Sc2Fe3Rh (space group P63/mmc) | r²SCAN | bulk resistivity times mean free path along the axis where the product is largest 23.9 ×10⁻¹⁶ Ω m² | spin polarisation of the current 30 %
La2PtGa (space group P21/m) | r²SCAN | bulk resistivity times mean free path along the axis where the product is largest 28.3 ×10⁻¹⁶ Ω m²
NiSc8Sn2 (space group C2/m, #12) | r²SCAN | bulk resistivity times mean free path along the axis where the product is largest 33.6 ×10⁻¹⁶ Ω m² | spin polarisation of the current -16 %
Co2HfNi (space group P4/mmm, #123) | r²SCAN | bulk resistivity times mean free path along the axis where the product is largest 15.2 ×10⁻¹⁶ Ω m² | spin polarisation of the current -34 %
CoGa4Ru2Y (space group R-3m, #166) | r²SCAN | bulk resistivity times mean free path along the axis where the product is largest 45.3 ×10⁻¹⁶ Ω m²
CaIn5Pd (space group P4/mmm, #123) | r²SCAN | bulk resistivity times mean free path along the axis where the product is largest 18.2 ×10⁻¹⁶ Ω m²
GeHf2 (space group P-62m, #189) | r²SCAN | bulk resistivity times mean free path along the axis where the product is largest 64.3 ×10⁻¹⁶ Ω m²
AgAl2Ni (space group P4/mmm, #123) | r²SCAN | bulk resistivity times mean free path along the axis where the product is largest 10.9 ×10⁻¹⁶ Ω m²